Simulation summary

Formula	System	Functional	Remark	log10 of the rate constant from the adsorbed state in s⁻¹ at 250 °C
amorphous SiO2 surface with an OH density of 4.1 nm⁻²	reaction O-[C4H12NSi]* + Ta(NMe2)5 → O-Ta(NMe2)4* + [C4H12NSi]NMe2 (Ta(NMe2)5 = pentakis(dimethylamido)tantalum) at a full inhibitor layer of bis(dimethylamino)dimethylsilane (bound by SiMe2(NMe2)2 + H* → SiC4H12N* + C2H7N; 2.1 per nm²), less one molecule per cell,, 1.45 nm² slab cell, gas phase at 10 Pa	transition-state theory on HSE06-D3(BJ)//r2SCAN+rVV10	not checked against measurements; from a constrained structure, not a true saddle; one patch of a glass that a learned potential made; the reference layer relaxed to a lower form; the slab has a lower form; with estimated vibrations	-5.6